Simulation summary

At the ωB97M-V//ωB97X-D3(BJ) level, gaseous TaF(OH) (name: fluoro(hydroxo)tantalum) (remark: a ground state's spin is unsure) shows a proportion of Ta 6s character in the extra electron's orbital in the optimised anion structure of 72 %, a proportion of Ta 5d character in the extra electron's orbital in the optimised anion structure of 21 %, a residual weight of the relaxed anion's extra-electron orbital after projecting out the occupied free-atom shells of 7 % and a root-mean-square radius of the excess electron's orbital at the optimized anion geometry of 2.4 angstrom.
At the ωB97M-V//ωB97X-D3(BJ) level, gaseous TaCl(NMe2) (name: chloro(dimethylamido)tantalum) (remark: a ground state's spin is unsure) shows a proportion of Ta 6s character in the extra electron's orbital in the optimised anion structure of 62 %, a proportion of Ta 5d character in the extra electron's orbital in the optimised anion structure of 29 %, a residual weight of the relaxed anion's extra-electron orbital after projecting out the occupied free-atom shells of 7 % and a root-mean-square radius of the excess electron's orbital at the optimized anion geometry of 2.3 angstrom.